Simulation summary

Q: What does PET-MAD-S 1.6+D3(BJ) (machine-learned potential) give for Al4Te2SeS (No. 156)?
A: The modulus of rigidity (Hill average) is 18.04 GPa, the Young's modulus (Voigt–Reuss–Hill average) is 44.60 GPa, the single-crystal elastic constant C11 is 85.51 GPa, the single-crystal elastic constant C12 is 22.05 GPa, the single-crystal elastic constant C13 is 9.78 GPa and the single-crystal elastic constant C33 is 31.94 GPa.

Task: estimate the r2SCAN result for CaPd (No. 221) (on the lattice of CaHg) (remark: doubtful).
Answer: average electron speed at the Fermi level 7.221 10⁵ m/s

Task: estimate the r2SCAN result for indium digermanate (No. 227) (+2% biaxial strain in the (001) plane).
Answer: energy difference ΔE with respect to the unstrained lattice 11.03 meV per atom and average in-plane stress (tensile positive) 8.617 GPa

Q: What does PBEsol give for ordered AlAs0.5Sb0.5 (No. 8)?
A: The mean atomic volume is 26 Å^3/atom.

Q: What does HSE06 give for a sheet of ordered W0.5Mo0.5O3 (+2% biaxial strain in its plane) (remark: doubtful)?
A: The VBM depth below vacuum is 9.9 eV.

Task: estimate the r²SCAN+D3(BJ) result for Bi4Ge (No. 139).
Answer: density of electronic states g(E) within roughly 0.2 eV on either side of the Fermi level 0.556 states/eV per atom

Task: estimate the r2SCAN result for YScInN3 (No. 44).
Answer: E_rel (reference: C2/m ordering, 71% unlike pairs) -13.65 meV per atom

Q: What does PBE give for Li3AgCl3Br (No. 107) (+2% uniaxial strain along [110], other dimensions held)?
A: The average distance from each atom to its closest neighbor is 2.530 angstrom and the distance from chlorine to the closest atom in its first coordination shell is 2.405 angstrom.

Task: estimate the PBEsol result for W2PdNi (Pmmm).
Answer: density of electronic states g(E) within roughly 0.2 eV on either side of the Fermi level 0.949 states/eV per atom and average electron speed at the Fermi level 3.413 10⁵ m/s

Q: What does HSE06 give for ZrCl4 (C2/c)?
A: The theoretical minimum direct band gap is 4.802 eV.

Task: estimate the RPBE result for KTlCl2 (No. 164) (on the lattice of KTlBr2).
Answer: modulus of rigidity (Hill average) 4.17 GPa, Young's modulus (Voigt–Reuss–Hill average) 10.70 GPa, single-crystal elastic constant C11 15.17 GPa, single-crystal elastic constant C12 5.83 GPa and single-crystal elastic constant C13 2.42 GPa

Q: What does PBE0 give for silicon(IV) selenide (No. 152) (-0.5% biaxial strain in the (0001) plane)?
A: The theoretical minimum direct band gap is 3.143 eV.

Task: estimate the PBEsol result for Pb3Ti2SnO9 (No. 99) (-0.8% biaxial strain in the (001) plane).
Answer: energy difference ΔE with respect to the unstrained lattice 0.280 meV per atom and average in-plane stress (tensile positive) -0.552 GPa

Task: estimate the PBE+D3(BJ) result for tetradymite-type Sb2SeTe2 (+1.5% biaxial strain in the (0001) plane, other dimensions held).
Answer: energy difference ΔE with respect to the unstrained lattice 4.224 meV per atom and average in-plane stress (tensile positive) 1.506 GPa

Task: estimate the r2SCAN result for ScBiTi2O6 (No. 146).
Answer: magnetic moment 0.2 μB/atom

Q: What does GW (G0W0 from PBEsol) give for S (P3121) (+1.5% biaxial strain in the (0001) plane)?
A: The theoretical minimum direct band gap is 3.450 eV.

Q: What does PBE give for lutetium orthoniobate (No. 26)?
A: The theoretical minimum direct band gap is 2.927 eV.

Task: estimate the PBE result for AsNbTe4 (No. 65) (at 0.5 GPa).
Answer: mean atomic volume 31 Å^3/atom

Q: What does HSE06@PBE give for In4GaAlP6 (No. 6) (+3% uniaxial strain along [100], other dimensions held)?
A: The theoretical energy band gap is 1.3 eV.

Q: What does PBEsol give for ilmenite-type lithium metaarsenate (No. 148) (+1.6% biaxial strain in the (0001) plane)?
A: The theoretical energy band gap is 3.2 eV.

Q: What does PBEsol give for ordered Mg0.5Zn0.5O (No. 156) (-4.5% biaxial strain in the (0001) plane, other dimensions held)?
A: The average distance from each atom to its closest neighbor is 1.911 angstrom, the distance from oxygen to the closest atom in its first coordination shell is 1.899 angstrom and the longest O–neighbour distance in the first coordination sphere is 1.927 angstrom.

Task: estimate the SevenNet-0 (machine-learned potential) result for B5AlSb6 (No. 8).
Answer: bulk modulus 98 GPa

Task: estimate the LDA result for potassium azide (No. 123) (on the lattice of RbN3).
Answer: electron effective mass 0.68 m_0

Q: What does r2SCAN give for Ti2CN (No. 65)?
A: The mean atomic volume is 10 Å^3/atom.